DFT results

transition-state theory on optB88-vdW//r²SCAN+rVV10 predicts that the reaction HfCl4 → HfCl3* + Cl* at a full inhibitor layer of aniline (bound by aniline → C6H6N* + ½ H2; 3.7 per nm²) on bare Cu(110) (1.08 nm² cell, gas at 10 Pa) (remark: not checked against measurements; from a constrained structure, not a true saddle; the inhibitors move aside, over an unknown barrier; the product can fall back, so it assumes a further step that takes 1 s; with estimated vibrations) has a log10 of net reaction events per site per second at 150 °C, disregarding competing reactions of -7.0, a log10 of net reaction events per site per second at 250 °C, disregarding competing reactions of -8.1 and a log10 of net reaction events per site per second at 350 °C, disregarding competing reactions of -8.7. optB88-vdW//r²SCAN+rVV10 gives the reaction [C6H6N]* + MoCl5 → Cl* + [C6H6N]MoCl4* at a full inhibitor layer of aniline (bound by aniline → C6H6N* + ½ H2; 4.0 per nm²) on Ru(0001), with a quarter layer of O in hcp hollows (2×2) (1.76 nm² cell) (remark: not checked against measurements) a reaction energy to the adsorbed products, relative to the separated reactants of -1.29 eV. transition-state theory on HSE06-D3(BJ)//r²SCAN+rVV10 predicts that the reaction F* + Hf(NEtMe)4 → NEtMe* + HfF(NEtMe)3 (Hf(NEtMe)4 = tetrakis(ethylmethylamido)hafnium) on amorphous HfO2 slab terminated by 6.7 F per nm² (surface cell area 1.19 nm², p = 10 Pa) (remark: r2SCAN+rVV10 missed its lab check on sticking probabilities; a higher saddle may lie on the way; crowded by its periodic images; one patch of a glass that a learned potential made; the slab has a lower form) has an Arrhenius activation energy Ea with the adsorbed state as initial state, T = 250 °C of 0.77 eV, a log10 of the surface reaction rate constant relative to the adsorbed state, k in s⁻¹, T = 250 °C of 3.9, a lg(k_rev/s⁻¹), T = 250 °C of 7.9 and a log₁₀ of the forward reaction rate per surface site (s⁻¹) at 250 °C, back reaction ignored of 3.6. transition-state theory on ωB97M-V//r²SCAN+rVV10 gives the reaction [C5H7O2]* + Hf(NMe2)4 → NMe2* + [C5H7O2]Hf(NMe2)3* (Hf(NMe2)4 = tetrakis(dimethylamido)hafnium) at a full inhibitor layer of acetylacetone (enol) (bound by Hacac + OH* → C5H7O2* + H2O; 3.6 per nm²) on amorphous Al2O3 surface with an OH density of 7.2 nm⁻² (surface cell area 1.11 nm², p = 10 Pa) (remark: not checked against measurements; from a constrained structure, not a true saddle; one patch of a glass that a learned potential made; the product can fall back, so it assumes a further step that takes 1 s; the slab has a lower form; the top may be a constrained point on the way into the layer; with estimated vibrations) a log10 of net reaction events per site per second at 150 °C, disregarding competing reactions of -22.3.